Simulation summary

Q: What does r²SCAN give for interstitial hydrogen in amorphous indium tungsten zinc oxide (In:W:Zn = 3:1:2) (charge +1 (hydroxyl), O–In bond length 2.13 Å, O–Zn 2.14 and 2.39 Å, H to next O 2.05 Å) (remark: a learned potential made the glass; this method's wavenumbers just missed their lab check)?
A: The calculated harmonic O-H stretch frequency is 3495 1/cm, the d_O-H is 0.978 Å and the Bader charge of H is 0.58 e.